Computed values

DFT (r2SCAN) run on low-density non-crystalline InGaZnO4 (mass density 5.24 g/cm³), O atom (bonded to 3 In and 1 Ga; 3.60 Å from the defect) at interstitial H (charge -1; as a hydroxyl; nearest metals Zn at 2.4 Å, In at 2.7 Å, Zn at 2.8 Å, In at 2.9 Å and In at 2.9 Å) (remark: not checked against measurements; a learned potential made the glass; it may ionize in a larger cell; metals trap two of the electrons, and in HSE06 such forms are almost never as stable as charge +1; without the cell's charged background, about 0.2 eV higher per unit of positive charge; with the core hole its sign may differ) finished: initial-state contribution to the O 1s binding energy shift from the average over O atoms in the defect-free film = 0.30 eV, O 1s binding energy shift without final-state effects, relative to the same atom in the absence of the defect = -0.05 eV